First-principles data

| compound | functional | result |
|---|---|---|
| (11-21) ruthenium grain boundary containing an interstitial oxygen impurity in cavity 3 | PET-MAD (a learned potential) | segregation energy per defect -0.595 eV; interfacial energy of the grain boundary 0.227 J/m2; excess volume per unit area 0.403 Å |
| O/Zr(0001) after exposure to 1 L of O2 at 400 K | kinetic Monte Carlo on r²SCAN (VASP) | O adatom coverage 0.033 ML |
| boron migrating across the O–Si(IV)–O unit around site 126 (162° and 131° Si–O–Si bridges) in SiO2 glass with a single oxygen vacancy | HSE06 | defect formation energy relative to the atom in c-Si 2.16 eV; ΔE of the hop -1.17 eV; activation barrier Ea for the diffusion jump 2.40 eV |
| boron replacing silicon at site 7, surrounded by 4 Ti, 2 Ge and 2 Si, in an amorphous Ti0.33(Si,Ge)0.67 film contacting Si0.5Ge0.5 (sample 4) | a tunnelling model on HSE06+SOC | log10(contact resistivity in ohm-cm²) -8.66 |